Computed values

1. cesium radium chromium fluoride (CsRa<sub>2</sub>Cr<sub>2</sub>F<sub>11</sub>) (No. 139): r2SCAN+U density of states effective mass for electrons 4.7 mₑ, N<sub>C</sub> (300 K) 2.6e+20 per cm³, energy separation to the next conduction band of the same spin 0.21 eV, hole density-of-states effective mass 29 mₑ, hole effective density of states (Nv) at 300 K 4e+21 per cm³, ΔE to next VB (same spin) 0.00 eV